Simulation summary

clean Cu(111) surface, reaction MoCl5 → MoCl4* + Cl* at a full inhibitor layer of acetylacetone (enol) (bound by Hacac → C5H7O2* + ½ H2; 2.7 per nm²), less one molecule per cell,, slab cell with a surface area of 1.48 nm² | rev-vdW-DF2//r2SCAN+rVV10 (remark: not checked against measurements) | reaction energy before product desorption, relative to the separated reactants: -3.05 eV
acac_ad + HCOOH_ad → Hacac_ad + HCOO_ad on the (10$\bar{1}$1) surface of Ru, Hacac: acetylacetone (enol), acac: acetylacetonate | RPBE//rev-vdW-DF2 (remark: not checked against measurements) | reaction energy with each species adsorbed separately: -0.60 eV
the reaction SiCl3N(CH3)2* → SiCl2N(CH3)2* + Cl* on Si-terminated tetragonal WSi2(112) | rev-vdW-DF2 (remark: not checked against measurements) | reaction energy with each species adsorbed separately: -1.50 eV
the reaction CH3N(C)CH2CN(CH2)CH3* + O* → CH3N(C)CH2CN(CH)CH3* + OH* on Ni(111) | rev-vdW-DF2 (remark: not checked against measurements) | reaction energy with each species adsorbed separately: 0.16 eV